We ran hybrid DFT (HSE06) on the (110) surface of TiRu2Pt2Al3 [P4mm] (10.9 Å film) and found that its electronic DOS in a window of about ±0.2 eV centered on the Fermi energy is 0.323 states/eV per atom. We ran r2SCAN+D3(BJ)-ATM on the (11-20) surface of BaZnAl2 [R-3m] (8.6 Å film) and found that its electronic DOS in a window of about ±0.2 eV centered on the Fermi energy is 0.570 states/eV per atom.